Relaxed structures from a DFT study of interstitial H near the interface of amorphous ZrO2 on amorphous Al2O3

They can include metastable forms and reference structures, such as a clean host or a free molecule. Learned potentials proposed many of the starting structures, and made any amorphous part.

A periodic cell (Al52HO158Zr40, net moment 1 μB), relaxed in HSE06:
251
Lattice="11 0 0 0 11 0 0 0 23.5601" pbc="T T T"
O 0.715 4.495 0.101
Al 7.753 5.63 0.052
Al 3.33 7.096 0.076
Zr 0.051 6.543 0.166
Zr 1.115 9.439 0.383
Zr 4.609 2.238 0.452
O 9.607 3.071 0.463
O 3.76 5.37 0.542
O 7.176 7.214 0.528
O 2.306 0.136 0.551
Zr 8.111 1.813 0.844
Zr 4.495 9.929 1.005
O 10.139 8.298 1.068
Zr 8.074 8.863 1.06
O 1.689 7.552 1.262
O 4.404 7.711 1.425
O 8.55 10.953 1.439
O 0.87 1.924 1.656
O 7.398 4.91 1.661
O 6.317 9.752 1.711
O 4.271 1.056 2.013
O 4.937 3.619 2.041
Zr 5.37 5.711 1.95
Zr 10.95 3.827 2.093
O 10.314 5.881 2.105
O 0.799 9.824 2.39
O 6.904 1.612 2.616
O 3.341 9.818 2.636
Zr 2.113 0.546 2.671
O 1.54 4.248 3.111
Zr 10.653 8.001 3.076
O 8.498 8.921 3.121
Zr 2.999 7.881 3.213
Zr 7.395 10.768 3.347
O 9.461 3.393 3.409
O 3.908 6.08 3.395
O 6.615 6.684 3.408
Zr 8.293 5.255 3.564
Zr 5.104 2.368 3.652
O 1.289 7.033 3.889
O 3.206 1.468 4.161
H 0.279 1.757 4.23
O 6.757 3.898 4.226
O 8.944 0.653 4.294
O 0.754 0.934 4.393
O 9.411 6.942 4.426
O 6.112 9.623 4.485
Zr 2.568 4.983 4.593
O 4.266 3.853 4.759
Zr 7.435 7.929 4.856
O 10.94 8.961 4.941
Zr 8.262 2.544 5.003
O 3.488 8.441 5.082
O 6.352 1.523 5.24
Zr 10.272 10.752 5.587
O 1.711 3.381 5.657
O 7.499 5.951 5.697
O 8.551 9.495 5.761
Zr 5.755 4.746 5.992
Zr 2.33 1.43 6.061
Zr 10.861 7.159 6.115
O 1.564 5.932 6.186
Zr 4.768 9.467 6.15
O 9.982 1.921 6.284
O 10.193 5.17 6.316
O 4.099 0.439 6.386
O 4.129 5.933 6.476
O 6.461 8.32 6.644
O 7.677 3.454 6.736
O 1.229 10.876 6.67
O 4.84 3.285 7.232
Zr 0.73 4.141 7.247
Zr 5.762 1.45 7.434
O 1.104 8.126 7.449
Zr 8.472 5.217 7.525
Zr 7.771 9.678 7.613
O 9.911 10.458 7.634
O 7.771 0.778 7.652
Zr 2.865 6.913 7.694
O 9.409 7.278 7.681
O 1.645 2.329 7.932
O 5.806 10.375 7.931
O 6.41 5.317 7.96
O 3.758 8.755 7.954
Zr 9.531 1.611 8.25
O 10.017 3.718 8.428
Zr 0.76 9.9 8.457
O 1.557 5.461 8.562
O 4.054 1.051 8.989
Zr 5.117 4.253 9.046
O 6.209 2.462 9.217
O 0.02 0.766 9.511
O 4.099 6.082 9.452
O 8.362 9.231 9.489
Zr 4.335 10.062 9.539
O 8.608 5.572 9.556
Zr 2.286 1.805 9.827
O 3.239 3.666 9.803
O 2.216 10.456 9.779
Zr 9.48 7.431 9.913
O 0.066 8.742 10.017
O 8.954 2.178 10.131
O 5.775 8.523 10.174
O 2.288 7.414 10.305
Zr 2.151 5.345 10.502
Zr 9.611 4.055 10.621
O 0.844 3.735 10.653
O 5.853 10.961 10.714
Zr 5.602 1.904 11.074
O 5.609 4.061 11.074
O 10.65 6.079 11.094
Zr 4.48 7.299 11.097
Zr 7.3 9.617 11.204
O 3.663 9.139 11.443
Zr 10.213 0.865 11.458
O 3.701 1.636 11.496
O 8.472 7.853 11.599
Zr 1.565 8.952 11.571
O 1.298 1.45 11.763
O 8.263 0.317 11.923
O 8.261 4.477 12.135
O 3.265 5.934 12.209
O 6.183 6.58 12.201
O 10.187 2.742 12.255
Al 6.541 4.847 12.274
O 10.972 10.119 12.289
Al 0.888 3.191 12.378
Al 2.735 1.232 12.945
O 6.477 2.091 12.899
Al 10.787 6.291 12.868
O 1.145 7.473 13.013
Al 7.572 7.351 13.122
O 0.696 4.801 13.216
O 6.984 9.102 13.166
O 2.118 10.478 13.415
Al 8.123 1.341 13.495
O 2.205 2.903 13.564
O 9.124 6.321 13.688
O 9.837 0.76 13.843
Al 2.772 6.594 13.818
O 4.241 0.658 13.851
O 6.636 4.64 14.035
Al 8.421 4.564 14.132
O 3.569 8.197 14.143
Al 0.326 10.68 14.065
Al 5.636 1.542 14.387
O 8.651 2.829 14.436
Al 3.586 10.023 14.443
O 7.039 0.469 14.696
O 4.401 5.883 14.669
Al 6.866 9.7 14.836
Al 1.523 4.079 14.856
O 6.793 7.332 14.907
O 0.853 1.192 15.097
Al 10.219 2.122 15.089
Al 4.925 7.551 15.193
Al 5.424 4.634 15.302
O 1.962 5.823 15.254
O 5.195 9.504 15.434
O 10.812 9.643 15.402
O 5.24 2.837 15.542
O 10.824 3.833 15.487
O 8.229 9.187 15.836
O 8.429 5.213 15.967
O 3.054 10.775 15.968
Al 8.205 7.319 16.093
Al 2.187 1.321 16.238
O 2.382 3.178 16.181
O 9.978 7.086 16.392
O 9.616 1.224 16.494
Al 10.23 5.185 16.613
Al 9.322 10.425 16.55
Al 0.053 8.461 16.694
O 4.343 7.382 16.856
Al 2.239 6.236 16.998
O 5.853 4.889 17.06
Al 4.355 10.306 17.178
Al 5.497 2.427 17.315
O 1.622 7.91 17.347
O 5.276 0.757 17.419
O 7.24 2.852 17.531
Al 7.641 4.657 17.506
O 0.7 5.493 17.544
O 7.362 7.163 17.682
Al 8.497 1.659 17.753
O 10.353 9.708 17.822
O 8.021 10.979 17.818
O 2.472 1.532 17.944
Al 2.527 3.374 17.972
Al 5.622 7.634 18.01
O 9.563 4.362 18.104
O 3.181 5.171 18.066
O 5.559 9.361 18.204
O 2.989 10.056 18.402
O 4.399 3.169 18.585
Al 4.893 4.984 18.63
Al 2.135 8.647 18.884
Al 6.91 10.23 18.915
O 1.149 3.535 19.141
Al 0.131 5.042 19.226
O 7.601 5.112 19.247
O 9.101 2.056 19.329
Al 2.684 0.489 19.449
O 5.3 6.58 19.359
Al 10.684 10.371 19.437
Al 8.013 6.949 19.457
O 0.859 0.615 19.75
O 9.744 6.833 19.665
O 7.685 8.847 19.708
Al 8.788 3.832 19.775
O 0.672 8.972 19.84
O 1.128 6.224 20.174
O 3.041 7.913 20.179
O 6.688 0.413 20.29
Al 0.998 2.289 20.383
O 2.75 1.988 20.463
O 5.338 4.427 20.461
Al 3.974 3.206 20.582
Al 0.014 7.535 20.609
O 9.447 10.802 20.594
Al 8.244 1.279 20.734
O 10.229 4.243 20.731
O 3.748 10.62 20.767
Al 2.697 6.299 21.01
O 7.82 3.037 21.069
Al 5.729 6.066 21.185
O 7.255 6.961 21.154
O 2.974 4.515 21.337
Al 7.248 8.688 21.411
Al 3.967 8.865 21.388
Al 5.262 0.282 21.463
O 5.053 2.218 21.608
O 5.661 9.358 21.724
Al 6.364 3.456 21.865
O 4.329 6.938 21.936
O 0.427 2.393 22.077
O 0.073 8.046 22.314
Al 9.499 10.641 22.345
O 8.425 1.012 22.518
Al 10.329 3.848 22.524
O 6.409 5.064 22.602
O 8.396 9.288 22.609
O 1.963 6.338 22.668
O 9.412 5.486 22.981
Al 2.492 4.53 23.107
O 3.13 8.906 23.054
O 0.04 10.936 23.094
O 5.077 0.352 23.244
O 2.75 2.755 23.425
Al 1.239 1.525 23.48
O 6.548 2.691 23.531

A periodic cell (Al52HO158Zr40, net moment 1 μB), relaxed in HSE06:
251
Lattice="11 0 0 0 11 0 0 0 23.5601" pbc="T T T"
Al 7.75 5.639 0.042
O 0.728 4.496 0.118
Al 3.328 7.101 0.099
Zr 0.048 6.544 0.175
Zr 1.117 9.45 0.411
Zr 4.62 2.229 0.471
O 9.618 3.065 0.464
O 7.183 7.23 0.506
O 2.317 0.125 0.591
O 3.766 5.374 0.557
Zr 8.115 1.812 0.844
Zr 4.466 9.931 1.049
O 10.132 8.302 1.063
Zr 8.065 8.878 1.064
O 1.679 7.552 1.28
O 8.552 10.957 1.444
O 4.391 7.715 1.461
O 0.914 1.955 1.649
O 7.382 4.922 1.649
O 6.305 9.759 1.725
Zr 5.362 5.698 1.972
O 4.235 1.071 2.062
O 4.926 3.609 2.058
Zr 10.966 3.802 2.1
O 10.31 5.878 2.113
O 0.785 9.818 2.409
O 6.863 1.59 2.569
O 3.333 9.818 2.704
Zr 2.114 0.572 2.763
Zr 10.658 8.036 3.065
O 8.507 8.932 3.121
O 1.495 4.215 3.229
Zr 2.998 7.875 3.261
O 9.43 3.409 3.359
O 3.896 6.059 3.414
O 6.632 6.69 3.412
Zr 7.388 10.781 3.362
Zr 8.306 5.273 3.537
Zr 5.088 2.332 3.656
O 1.266 7.069 3.922
O 6.787 3.903 4.21
O 8.938 0.673 4.282
O 0.652 0.924 4.257
O 3.184 1.479 4.289
O 9.416 6.966 4.433
H 0.603 1.857 4.501
O 6.133 9.572 4.485
Zr 2.607 4.945 4.644
O 4.318 3.848 4.751
Zr 7.47 7.934 4.858
Zr 8.313 2.566 4.975
O 10.959 9.004 4.951
O 3.526 8.357 5.14
O 6.452 1.497 5.169
Zr 10.325 10.817 5.524
O 7.486 5.952 5.721
O 8.573 9.539 5.742
O 1.857 3.339 5.797
Zr 5.792 4.699 5.984
Zr 10.871 7.177 6.083
O 4.374 0.375 6.232
O 1.552 5.926 6.179
Zr 4.835 9.406 6.164
O 10.007 1.989 6.255
O 10.16 5.196 6.302
Zr 2.663 1.49 6.444
O 4.117 5.853 6.514
O 7.592 3.431 6.72
O 6.532 8.315 6.681
O 1.405 10.988 6.718
O 4.776 3.16 7.184
Zr 0.688 4.169 7.224
Zr 5.913 1.424 7.33
O 1.131 8.132 7.42
Zr 8.446 5.226 7.535
O 7.885 0.788 7.644
Zr 7.847 9.683 7.607
O 10.02 10.479 7.585
Zr 2.869 6.888 7.693
O 9.398 7.315 7.677
O 1.392 2.383 8.038
O 6.378 5.219 7.989
O 3.777 8.748 7.985
O 5.873 10.401 7.966
Zr 9.657 1.626 8.244
O 9.948 3.765 8.413
Zr 0.816 9.883 8.427
O 3.665 0.987 8.592
O 1.524 5.472 8.559
Zr 5.037 4.154 9.022
O 6.063 2.334 9.228
O 4.077 6.028 9.439
O 8.41 9.292 9.507
Zr 4.304 10.081 9.519
O 0.042 0.725 9.56
O 8.591 5.606 9.557
Zr 2.17 1.787 9.825
O 3.172 3.636 9.798
Zr 9.486 7.454 9.906
O 2.194 10.402 9.865
O 0.086 8.733 9.991
O 8.977 2.169 10.1
O 5.775 8.529 10.147
O 2.298 7.408 10.282
Zr 2.12 5.347 10.499
Zr 9.594 4.067 10.611
O 0.799 3.739 10.657
O 5.807 10.977 10.652
O 5.606 4.026 11.057
O 10.646 6.086 11.088
Zr 4.476 7.283 11.054
Zr 5.656 1.895 11.166
Zr 7.266 9.622 11.176
O 3.721 1.543 11.385
O 3.682 9.119 11.429
Zr 10.172 0.859 11.48
Zr 1.57 8.966 11.544
O 8.453 7.872 11.581
O 1.283 1.457 11.78
O 8.194 0.366 11.924
O 8.242 4.466 12.118
O 3.264 5.938 12.195
O 6.175 6.58 12.175
O 10.164 2.742 12.256
Al 6.526 4.851 12.26
O 10.96 10.116 12.288
Al 0.868 3.191 12.381
Al 2.754 1.232 12.898
Al 10.789 6.295 12.864
O 6.476 2.129 12.983
O 1.149 7.468 13.004
Al 7.561 7.36 13.102
O 6.973 9.116 13.145
O 0.69 4.798 13.213
O 2.126 10.488 13.386
Al 8.114 1.353 13.529
O 2.233 2.913 13.529
O 9.117 6.322 13.666
O 4.253 0.671 13.823
O 9.829 0.76 13.836
Al 2.766 6.607 13.804
O 6.634 4.669 14.026
Al 8.415 4.575 14.126
O 3.558 8.207 14.142
Al 0.333 10.685 14.056
Al 3.583 10.029 14.424
Al 5.63 1.531 14.454
O 8.657 2.843 14.451
O 7.043 0.46 14.717
O 4.402 5.901 14.664
Al 1.538 4.08 14.845
Al 6.871 9.685 14.829
O 6.796 7.359 14.895
O 0.855 1.203 15.079
Al 10.226 2.13 15.091
O 1.966 5.824 15.246
Al 4.919 7.567 15.188
Al 5.428 4.657 15.301
O 5.194 9.513 15.418
O 10.826 9.652 15.399
O 5.233 2.869 15.546
O 10.838 3.837 15.485
O 8.241 9.188 15.829
O 3.047 10.774 15.948
O 8.431 5.226 15.96
Al 8.213 7.322 16.088
Al 2.189 1.322 16.228
O 2.388 3.175 16.171
O 9.989 7.09 16.379
O 9.619 1.227 16.491
Al 9.326 10.428 16.55
Al 10.236 5.187 16.609
Al 0.063 8.467 16.69
O 4.36 7.404 16.856
Al 2.233 6.235 16.993
O 5.862 4.902 17.06
Al 4.362 10.306 17.157
O 5.267 0.776 17.32
Al 5.497 2.447 17.31
O 1.631 7.913 17.345
O 7.243 2.856 17.527
Al 7.649 4.661 17.505
O 0.7 5.497 17.546
O 7.375 7.172 17.681
Al 8.5 1.662 17.752
O 10.359 9.711 17.819
O 8.027 10.981 17.82
O 2.471 1.53 17.936
Al 2.532 3.372 17.967
O 3.188 5.174 18.05
Al 5.637 7.649 18.012
O 9.561 4.36 18.094
O 5.579 9.383 18.196
O 3.005 10.058 18.396
O 4.402 3.172 18.58
Al 4.895 4.993 18.628
Al 2.148 8.649 18.884
Al 6.937 10.22 18.931
O 1.155 3.539 19.137
Al 0.136 5.048 19.231
O 7.608 5.113 19.247
O 9.104 2.056 19.327
Al 2.689 0.49 19.448
O 5.307 6.589 19.357
Al 10.693 10.373 19.437
Al 8.026 6.944 19.46
O 9.76 6.818 19.662
O 7.705 8.839 19.717
O 0.865 0.618 19.75
Al 8.793 3.831 19.776
O 0.679 8.971 19.835
O 1.141 6.224 20.179
O 3.046 7.92 20.189
O 6.692 0.413 20.29
Al 1.006 2.295 20.385
O 2.757 1.992 20.453
O 5.337 4.431 20.454
Al 3.979 3.209 20.588
Al 0.023 7.534 20.611
O 9.455 10.804 20.593
Al 8.248 1.28 20.735
O 10.239 4.233 20.733
O 3.746 10.621 20.776
Al 2.705 6.306 21.024
O 7.821 3.036 21.064
Al 5.732 6.068 21.184
O 7.264 6.957 21.155
O 2.981 4.519 21.344
Al 7.257 8.683 21.423
Al 3.972 8.867 21.403
Al 5.264 0.279 21.476
O 5.061 2.212 21.607
O 5.671 9.362 21.715
Al 6.367 3.453 21.865
O 4.335 6.941 21.944
O 0.453 2.396 22.086
O 0.071 8.038 22.314
Al 9.512 10.644 22.346
O 8.434 1.014 22.517
Al 10.342 3.843 22.532
O 6.41 5.063 22.594
O 8.402 9.298 22.612
O 1.971 6.341 22.681
O 9.416 5.479 22.983
Al 2.502 4.532 23.112
O 3.14 8.905 23.075
O 0.054 10.94 23.096
O 5.062 0.342 23.267
O 2.779 2.757 23.419
Al 1.271 1.522 23.491
O 6.548 2.692 23.529

A periodic cell (Al52HO158Zr40, charge -1), relaxed in HSE06:
251
Lattice="11 0 0 0 11 0 0 0 23.5601" pbc="T T T"
O 6.553 2.685 0
O 0.729 4.497 0.075
Zr 0.026 6.514 0.21
O 9.635 3.067 0.333
Zr 1.115 9.447 0.325
O 2.314 0.099 0.478
Zr 4.625 2.194 0.478
O 3.893 5.325 0.491
O 7.037 7.216 0.45
Zr 8.136 1.881 0.958
O 9.878 8.12 1.023
Zr 7.944 8.864 1.025
Zr 4.399 9.975 1.052
O 8.482 10.962 1.397
O 1.345 7.617 1.461
O 4.32 7.687 1.47
O 0.842 1.869 1.577
O 7.37 4.914 1.554
O 6.217 9.734 1.748
O 4.238 0.979 2.004
Zr 10.877 3.683 2.013
Zr 5.389 5.65 1.972
O 4.93 3.583 2.082
O 10.159 5.667 2.101
O 0.545 9.941 2.222
O 6.797 1.541 2.591
O 3.124 9.766 2.628
Zr 1.978 0.559 2.739
O 9.17 3.121 2.946
Zr 10.62 8.141 2.948
O 1.491 4.197 3.034
O 8.465 8.944 3.081
Zr 2.977 7.825 3.256
Zr 8.335 5.263 3.413
O 3.898 6.025 3.395
O 6.716 6.637 3.353
Zr 7.37 10.744 3.362
Zr 5.117 2.306 3.68
O 1.207 7.025 3.934
O 3.209 1.565 4.11
O 6.876 3.932 4.194
O 8.923 0.644 4.283
O 9.451 6.949 4.343
O 0.919 0.705 4.451
Zr 2.594 4.79 4.506
O 6.099 9.607 4.48
O 4.355 3.839 4.784
O 10.981 9.04 4.801
H 9.229 4.316 4.898
Zr 7.5 7.919 4.879
Zr 8.336 2.542 4.98
O 3.481 8.378 5.087
O 6.392 1.56 5.239
Zr 10.332 10.809 5.542
O 1.649 3.335 5.637
O 7.507 6.01 5.747
Zr 0.19 7.174 5.785
O 8.581 9.459 5.753
Zr 2.282 1.377 5.975
Zr 5.862 4.696 6.024
O 1.758 5.847 6.091
Zr 4.789 9.442 6.159
O 4.13 0.405 6.298
O 9.982 1.912 6.257
O 4.296 5.932 6.583
O 6.449 8.307 6.613
O 7.701 3.512 6.713
O 10.312 5.579 6.663
O 1.267 10.852 6.776
O 4.883 3.239 7.24
Zr 0.744 4.158 7.265
Zr 5.777 1.38 7.44
O 1.077 8.057 7.373
O 7.777 0.75 7.648
Zr 8.465 5.306 7.572
O 9.932 10.43 7.596
Zr 2.957 6.857 7.675
Zr 7.85 9.506 7.668
O 1.626 2.35 7.924
O 3.739 8.732 7.949
O 5.817 10.316 7.947
O 6.438 5.27 8.037
O 8.824 7.563 7.981
Zr 9.513 1.576 8.238
O 10.021 3.696 8.383
Zr 0.734 9.835 8.444
O 1.643 5.433 8.534
O 3.979 0.978 8.91
Zr 5.106 4.204 9.043
O 6.162 2.39 9.25
O 0.014 0.734 9.505
O 4.114 6.053 9.476
Zr 4.317 10.035 9.529
O 8.643 5.551 9.595
O 8.448 9.526 9.661
Zr 2.271 1.76 9.777
O 3.224 3.632 9.825
O 2.186 10.387 9.812
Zr 9.395 7.502 9.968
O 0.063 8.692 10.031
O 8.961 2.176 10.115
O 5.792 8.509 10.171
O 2.297 7.397 10.315
Zr 2.159 5.338 10.503
Zr 9.622 4.058 10.613
O 0.811 3.764 10.655
O 5.778 10.961 10.737
Zr 5.609 1.904 11.131
O 5.62 4.05 11.082
O 10.622 6.097 11.113
Zr 4.492 7.285 11.1
Zr 7.258 9.682 11.243
Zr 10.181 0.848 11.436
O 3.698 1.61 11.472
Zr 1.563 8.947 11.547
O 3.671 9.111 11.462
O 8.378 7.88 11.627
O 1.282 1.448 11.739
O 8.208 0.394 11.97
O 8.268 4.476 12.16
O 3.257 5.922 12.22
O 6.158 6.571 12.233
O 10.174 2.714 12.259
Al 6.546 4.843 12.284
O 10.948 10.114 12.293
Al 0.87 3.18 12.364
Al 2.721 1.23 12.916
Al 10.778 6.293 12.871
O 6.46 2.132 12.956
O 1.146 7.466 13.03
Al 7.527 7.374 13.15
O 0.665 4.786 13.229
O 6.95 9.127 13.217
O 2.108 10.482 13.405
Al 8.116 1.372 13.531
O 2.2 2.904 13.543
O 9.108 6.351 13.705
Al 2.748 6.608 13.813
O 4.228 0.666 13.853
O 9.811 0.748 13.883
O 6.634 4.649 14.049
Al 8.421 4.581 14.125
Al 0.31 10.682 14.056
O 3.559 8.204 14.158
Al 5.615 1.551 14.414
Al 3.569 10.029 14.435
O 8.661 2.85 14.463
O 7.025 0.499 14.741
O 4.384 5.886 14.682
Al 1.516 4.08 14.839
O 6.773 7.326 14.929
Al 6.857 9.732 14.87
O 0.853 1.199 15.079
Al 10.224 2.126 15.096
Al 4.913 7.553 15.195
Al 5.417 4.644 15.305
O 1.945 5.826 15.256
O 10.818 9.655 15.417
O 10.833 3.833 15.51
O 5.184 9.518 15.457
O 5.226 2.848 15.56
O 8.232 9.192 15.84
O 8.431 5.228 15.968
O 3.041 10.771 15.967
Al 8.214 7.314 16.076
Al 2.183 1.322 16.219
O 2.383 3.178 16.165
O 9.984 7.092 16.393
O 9.639 1.234 16.513
Al 9.332 10.434 16.548
Al 10.23 5.187 16.615
Al 0.05 8.469 16.704
O 4.338 7.397 16.86
Al 2.223 6.24 16.993
O 5.856 4.911 17.055
Al 4.358 10.287 17.162
Al 5.495 2.416 17.317
O 5.266 0.747 17.419
O 1.617 7.916 17.358
O 7.236 2.859 17.544
Al 7.636 4.67 17.502
O 0.686 5.518 17.566
O 7.38 7.169 17.673
Al 8.505 1.67 17.755
O 10.346 9.71 17.836
O 8.016 10.994 17.801
O 2.449 1.526 17.927
Al 2.529 3.369 17.954
Al 5.639 7.635 17.991
O 9.55 4.358 18.094
O 3.167 5.178 18.054
O 5.567 9.359 18.206
O 2.997 10.044 18.403
O 4.378 3.165 18.541
Al 4.872 4.982 18.607
Al 2.128 8.648 18.895
Al 6.915 10.242 18.904
O 1.151 3.546 19.125
Al 0.126 5.054 19.237
O 7.606 5.131 19.247
O 9.121 2.047 19.329
O 5.305 6.582 19.331
Al 2.685 0.489 19.427
Al 8.046 6.965 19.431
Al 10.67 10.369 19.457
O 0.863 0.603 19.74
O 9.774 6.829 19.657
O 7.723 8.863 19.677
Al 8.777 3.825 19.753
O 0.665 8.967 19.859
O 3.022 7.908 20.201
O 6.688 0.423 20.279
Al 1.004 2.284 20.347
O 1.117 6.202 20.252
O 2.758 1.994 20.431
O 5.301 4.421 20.398
Al 3.966 3.217 20.594
Al 0.015 7.534 20.643
O 9.438 10.809 20.616
Al 8.247 1.286 20.745
O 10.22 4.238 20.701
O 3.731 10.633 20.767
O 7.791 3.031 21.018
Al 5.781 6.037 21.094
Al 2.694 6.298 21.052
O 7.283 6.977 21.119
O 2.964 4.519 21.369
Al 7.254 8.702 21.37
Al 3.97 8.891 21.362
Al 5.264 0.28 21.455
O 5.047 2.22 21.62
O 5.664 9.363 21.645
Al 6.379 3.411 21.89
O 4.397 6.918 21.883
O 0.473 2.399 22.038
O 0.113 8.031 22.35
Al 9.448 10.682 22.382
O 8.412 1.065 22.535
Al 10.358 3.857 22.468
O 6.444 5.046 22.5
O 8.356 9.31 22.596
O 2.052 6.378 22.78
O 9.409 5.513 22.929
O 0.038 10.925 23.04
Al 2.52 4.521 23.14
O 3.18 8.856 23.058
O 5.061 0.317 23.233
Al 1.268 1.492 23.422
O 2.775 2.748 23.444
Al 7.735 5.675 23.523
Al 3.573 7.052 23.523
